DFT results

Crystal	Symmetry	Functional	Real permittivity ε′ at 633 nm	Imaginary permittivity ε″ at 633 nm
Hf₃TaN₂	Cmcm	r²SCAN	3.4	14
HfZr₂C₂	Immm	r²SCAN	1.7	15
FeIr₅Al₆	Cmmm	r²SCAN	3.6	15
Hf₂Cu₂Be₁₅	R3̄m	r²SCAN	-4.2	16
Zr₅AgIn₃	P6₃/mcm	r²SCAN	-2.1	16
WRh₂Pd₄	C2/m	r²SCAN	-8.1	37
Pt₃Ga₇	Im3̄m	r²SCAN	-0.69	23
SrScRuO₆	P312	r²SCAN	6.4	9.0